Computed values

With HSE06 on r2SCAN geometries, we obtain for an O atom (bonded to 2 In and 1 Ga at 1.88 to 2.16 Å) in underdense amorphous InGaZnO₄ of density 5.24 g/cm³ (defect-free, quenched sample 8) (remark: such values missed their lab check; a learned potential made the glass) a quadrupole coupling C_Q of ¹⁷O of 3.55 MHz.